Sr2VO4, thin (001)-oriented layer, ~13 Å thick, outermost Sr replaced by Ba by DFT-PBEsol → mean density of states in a window of roughly ±0.2 eV centred on EF 0.318 states/eV per atom, spin polarisation in the vicinity of the Fermi level 82.55 %, largest local spin magnetic moment μ_spin 0.706 Bohr magnetons